Computed values

With r2SCAN+rVV10, we obtain for orthorhombic Ta₃O₂ (Aem2, No. 39) a shear modulus G of 100 GPa and an elastic modulus of 258 GPa.
With r2SCAN, we obtain for Ta2Co (I4/mcm) a shear modulus G of 83 GPa and an elastic modulus of 222 GPa.